formula & space group & case & method & remark & result & experiment \\
\hline
lanthanum vanadium oxide LaVO3 & - & (100)-cut slab, thickness ≈ 8 Å, Se substituted for the outermost O & PBEsol & - & electronic density of states near the Fermi level (within about 0.2 eV) 0.587 states/eV per atom; spin polarization near the Fermi level 98.74 %; largest local spin magnetic moment μ_spin 1.534 Bohr magnetons & - \\
tetragonal In4Sb3Se & I-42m & Bi at the Sb position (site 2 of 2), 1/12 substitution & HSE06 & - & electronic density of states near the Fermi level (within about 0.4 eV) 0.258 states/eV per atom & - \\
cubic Mg-La-Zn-In compound MgLaZnIn & F-43m & - & r2SCAN+SOC & doubtful: it includes the strain energy of another functional's geometry & formation energy per atom -0.40 eV per atom & - \\
tetragonal iron germanide Fe2Ge(001) surface & I4/mmm & thickness t = 11.6 Å & HSE06 & - & E_vac − EF 4.03 eV & - \\
monoclinic lithium thallium zinc selenide LiTlZnSe2(010) surface & C2/m & thickness t = 8.3 Å & r2SCAN & - & VBM depth below vacuum 5.20 eV & - \\
tetragonal strontium magnesium palladium germanide SrMgPdGe2 & I-4m2 & In at the Pd position, 1/5 substitution & PBEsol & - & electronic density of states near the Fermi level (within about 0.4 eV) 0.276 states/eV per atom & - \\
orthorhombic chromium palladium arsenide CrPdAs(001) surface & Pnma & thickness t = 15.1 Å & HSE06 & - & net spin moment 1.10 μ_B/atom & - \\
trigonal Hf5S8Se2 & P3m1 & P at the S position (site 6 of 8), 1/24 substitution & BEEF-vdW & - & computed occupied-unoccupied gap 0.000 eV & - \\
monoclinic Pt-Pd-Al compound Pt8PdAl2(001) surface & C2/m & thickness t = 17.8 Å & HSE06 & - & E_vac − EF 4.98 eV & - \\
beta-RbCrCl3 & C2/m & - & LDA & not the ground state & largest local spin magnetic moment μ_spin 3.688 Bohr magnetons & - \\
orthorhombic Sr-Mg-Bi compound Sr2MgBi2(110) surface & Cmc21 & thickness t = 4.7 Å & HISS & - & computed Eg (direct) 1.587 eV & - \\
monoclinic Sc4NS(010) surface & C2/m & thickness t = 5.0 Å & PBEsol & - & electronic density of states near the Fermi level (within about 0.2 eV) 1.281 states/eV per atom & - \\
ZrPd2Al5 & I4/mmm & (100) surface, 6.1 Å film & BEEF-vdW & - & E_vac − EF 4.67 eV & - \\
Ti2TaRu6Al3 & P-3m1 & neutral Ti vacancy, 36-atom cell, from the pure elements & PET-OMAD-S (machine-learned potential) & - & formation energy 5.25 eV & - \\
trigonal scandium uranium cobalt germanide Sc3UCo6Ge2 & P3m1 & Si at the Ge position (site 1 of 2), x_Si = 16.7% & HSE06 & - & electronic density of states near the Fermi level (within about 0.4 eV) 0.514 states/eV per atom & - \\
tetragonal Pd-Au compound Pd2Au & I4/mmm & neutral B interstitial, cell size N_atoms = 27 & LDA & - & electronic density of states near the Fermi level (within about 0.4 eV) 1.029 states/eV per atom & - \\
monoclinic Pd-Au-Bi compound PdAuBi4(010) surface & P21/c & thickness t = 13.6 Å & PBEsol & - & computed energy gap 0.00 eV & - \\
cubic Sr2NF(001) surface & Fd-3m & thickness t = 10.6 Å & PBEsol & - & EA 1.54 eV & - \\
D024 TiPt3 & - & Hf at the Ti position (site 2 of 2), 1/8 substitution & HISS & - & electronic density of states near the Fermi level (within about 0.4 eV) 0.201 states/eV per atom & - \\
tetragonal Nb-Ni compound Nb2Ni & P4/nmm & - & HSE06 & - & atomic volume 15.4 Å^3/atom & - \\
monoclinic Ni-In compound Ni3In4(001) surface & C2/m & thickness t = 4.9 Å & PBEsol & - & surface formation energy 1.09 J m⁻² & - \\
baddeleyite-type TiO2 & - & W at the Ti position, 1/8 substitution & HSE06 & - & computed maximum bandgap in the neighbourhood of the Fermi energy 2.539 eV; computed occupied-unoccupied gap 1.004 eV; total spin magnetic moment of the cell 2 Bohr magnetons; largest local spin magnetic moment μ_spin 0.932 Bohr magnetons & undoped TiO2 (anatase, I41/amd): band gap 3.2 eV (bulk value) \\
BaYIn2 & P4/mmm & (110) surface, 5.5 Å film & r2SCAN+SOC & - & computed energy gap 0.00 eV & - \\
cubic Ta-Mo-Ni-Al compound TaMoNiAl(110) surface & F-43m & thickness t = 4.3 Å & HSE06 & - & E_vac − EF 4.42 eV & - \\
tetragonal Ru-Pd-Ga compound RuPdGa2(110) surface & P4/mmm & thickness t = 10.8 Å & LDA & doubtful: it includes the strain energy of another functional's geometry & surface formation energy 1.66 J m⁻² & - \\
tetragonal Pd-Au-Ag compound Pd9Au2Ag & P4/mmm & - & HSE06 & doubtful: it includes the strain energy of another functional's geometry & formation energy per atom -0.08 eV per atom & - \\
H3OBr & - & neutral H vacancy in a sheet, 35-atom cell & PBEsol+SOC & - & total spin magnetic moment of the cell 0.996 Bohr magnetons; largest local spin magnetic moment μ_spin 0.430 Bohr magnetons; highest atom-resolved orbital moment mL in absolute value 0.030 Bohr magnetons & - \\
CoSb2O3Br2 & - & Pb at the Sb position in a sheet, x_Pb = 12.5% & PBEsol+U & not the ground state; doubtful & E_vac − EF 5.88 eV & - \\
rhombohedral Ti4NbCN4 & R3m & neutral Ti vacancy (site 3 of 4), cell size N_atoms = 40 & HSE06 & - & electronic density of states near the Fermi level (within about 0.4 eV) 0.284 states/eV per atom & - \\
hexagonal lithium antimonide Li2Sb & P-62c & As at the Sb position (11-fold site), 1/12 substitution & r2SCAN & - & length of lattice vector a 7.864 Å; c-axis lattice parameter 6.569 Å; average distance from the impurity site to the 11 nearest atoms 2.821 Å; change in average atomic volume -1.973 % & - \\
tetragonal SnGe3Si6 & I-4m2 & Ga at the Si position (next to 2 Ge and 2 Si), 1/30 substitution & SCAN+rVV10 & - & computed maximum bandgap in the neighbourhood of the Fermi energy 0.407 eV; computed occupied-unoccupied gap 0.000 eV & - \\
tetragonal magnesium silver aluminum sulfide Mg2AgAlS4 & I-42m & - & r2SCAN+rVV10 & - & effective mass of electrons 0.26 m_0 & - \\